With r2SCAN+rVV10, we obtain for an Al₄C₃ (0001) (R3̄m)/WSe₂ (0001) (P6₃/mmc) junction a separation work of 0.535 J/m^2, a minimum distance across the interface d_min of 2.85 Å and an interface dipole Δ of 0.0362 eV.

Calculations on GaSe (0001) (P6̄m2)/AgScSe₂ (101̄0) (P3̄m1) with r2SCAN+rVV10 with HSE06 band edges yield a valence band discontinuity ΔE_v (positive if higher in GaSe) of 0.145 eV and a conduction band discontinuity ΔE_c (positive if higher in GaSe) of 0.575 eV.

Calculations on a K (100) (Im3̄m)/LiOH (001) (P4/nmm) junction with r2SCAN+rVV10 yield a minimum distance across the interface d_min of 2.63 Å and an interface dipole Δ of 1.45 eV.

Calculations on a Ru₃Zr gate electrode on amorphous Al₂O₃ with r2SCAN (remark: a learned potential made the glass; this method failed a lab check: effective work function on HfO₂) yield an EWF of 4.19 eV.

With r2SCAN+rVV10 with HSE06 band edges, we obtain for P6/mmm TaB2(0001) on Pbcm PbO(100) (remark: this method failed a lab check: a barrier's change between two metals on one substrate) an n-type Schottky barrier of 0.608 eV and a p-type Schottky barrier of 2.29 eV.

Calculations on a ZrC (100) (Fm3̄m)/BaMg₂Sb₂ (0001) (P3̄m1) junction, lattice match 2 with r2SCAN+rVV10 (remark: this method failed a lab check: work of separation) yield a separation work of 1.15 J/m^2.

Calculations on AuCu3-type YSn3 (Pm-3m) with r2SCAN yield a density of 7.14 g/cm^3, a formation energy ΔE_cp relative to the most competing phases of 82 meV/atom, a cohesive energy per atom of 3.87 eV per atom and a Fermi-level density of states of 0.60 per eV per atom.

With r2SCAN+rVV10, we obtain for a WN (101̄0) (P6̄m2)/Co₃O₄ (100) (Fd3̄m) junction, lattice match 2 a minimum distance across the interface d_min of 1.79 Å and an interface dipole Δ of -0.286 eV.

Calculations on an YGe₃ (010) (Cmcm)/Pd (100) (Fm3̄m) junction, lattice match 3 with r2SCAN+rVV10 yield a separation work of 4.26 J/m^2, a minimum distance across the interface d_min of 2.38 Å and a Φ(YGe₃) − Φ(Pd) of -0.203 eV.

With r2SCAN+rVV10, we obtain for P6/mmm ZrB2(0001) on R-3m GaGeTe(0001) (remark: this method failed a lab check: work of separation) a separation work of 1.46 J/m^2.

Calculations on the Mo₀.₅W₀.₅Se₂/SnS₂ vdW heterojunction with HSE06 with r2SCAN's spin-orbit shift yield a computed energy gap of SnS₂ of 2.46 eV and a computed energy gap of Mo₀.₅W₀.₅Se₂ of 1.76 eV.

With r2SCAN+rVV10, we obtain for a CaPdF₆ (011̄2) (R3̄)/GaP (110) (F4̄3m) junction a separation work of 0.981 J/m^2, a minimum distance across the interface d_min of 1.62 Å and an interface dipole Δ of 0.787 eV.

Calculations on a NbAs (103) (I4₁md)/Ru (0001) (P6₃/mmc) junction with r2SCAN+rVV10 yield a separation work of 3.76 J/m^2, a minimum distance across the interface d_min of 2.40 Å and a Φ(NbAs) − Φ(Ru) of -0.217 eV.

Calculations on a film of Gd on Si (111) with r2SCAN yield an interface energy E_int of -1.72 J/m^2.

Calculations on Er₂CuAl₃ (R3̄m, no. 166) with r2SCAN yield a ΔE_f of -0.52 eV per atom.

With r2SCAN+rVV10 with HSE06 band edges, we obtain for a Co₂MnGe (100) (Fm3̄m) contact on LaCuOSe (102) (P4/nmm) (remark: this method failed a lab check: a barrier's change between two metals on one substrate) an n-type Schottky barrier of 1.48 eV and a p-type Schottky barrier of 1.14 eV.